Q: What does r2SCAN give for Ti₅Mo₃ (Pmm2)?
A: The bare conduction-electron plasma energy Ep is 4.47 eV, the minimum principal-axis bare plasma energy ħω_p,min is 3.44 eV, the energy of the lowest plasmon mode is 11.22 eV, the negative of the ratio of the real to the imaginary part of the permittivity at 633 nm is 0.04, the opaque-surface solar absorptance α_sol is 37 % and the luminous transmittance of a 10 nm thick film is 19 %.

Task: estimate the r2SCAN result for La₄Mg₇Ge₆ (C2/m).
Answer: bare conduction-electron plasma energy Ep 1.78 eV, minimum principal-axis bare plasma energy ħω_p,min 1.32 eV, energy of the lowest plasmon mode 13.33 eV, opaque-surface solar absorptance α_sol 51 %, luminous transmittance of a 10 nm thick film 22 % and energy width ΔE of the hyperbolic window 0.00 eV

Q: What does r2SCAN give for Sr₂AuZn₃Sn₄ (P4̄m2)?
A: The bare conduction-electron plasma energy Ep is 4.31 eV, the minimum principal-axis bare plasma energy ħω_p,min is 3.36 eV, the opaque-surface solar absorptance α_sol is 40 %, the luminous transmittance of a 10 nm thick film is 20 % and the mean interband ε″ (800–2500 nm) is 25.

Q: What does r2SCAN give for Ti₄Ni₂Al₅ (P2/m)?
A: The bare conduction-electron plasma energy Ep is 2.80 eV, the minimum principal-axis bare plasma energy ħω_p,min is 2.21 eV, the energy of the lowest plasmon mode is 16.13 eV, the negative of the ratio of the real to the imaginary part of the permittivity at 633 nm is 0.06, the opaque-surface solar absorptance α_sol is 41 % and the luminous transmittance of a 10 nm thick film is 21 %.